With r2SCAN, we obtain for ScMoSi (Pnma) a ρ of 5.54 g cm⁻³, a decomposition energy ΔE_d (compound minus competing phases) of -34 meV per atom, a cohesive energy of 5.44 eV atom⁻¹ and a DOS at the Fermi level of 0.50 per eV per atom.
Calculations on Sc3Ni2Zn3 (Cmcm) with r2SCAN yield a bulk modulus B of 100 GPa.
Calculations on half-Heusler MnCoSb(100) (F-43m, #216) with r2SCAN yield a surface energy γ of 1.60 J m-2.
Calculations on the scandium tin telluride Sc2SnTe (R-3m, #166) with r2SCAN yield an average volume per atom of 25.8 Å³/atom.
Calculations on Ta5B6 (Cmmm) with r2SCAN yield a negative of the reaction energy for N2 uptake of 4.54 eV per molecule and a first-step N2 uptake by mass of 1.4 %.
Calculations on a (10-11) slab of lithium tin sulfide LiSnS2 (R-3m, #166) with r2SCAN+rVV10 yield a surface energy γ of 0.30 J m-2.
Calculations on the copper indium oxide Cu6InO8 (Fm-3m, #225) with r2SCAN yield a magnetic moment per atom of 0.06 Bohr magnetons per atom.
Calculations on Mg5Se4S (Immm, #71) with HSE06 yield a calculated smallest direct gap of 2.69 eV.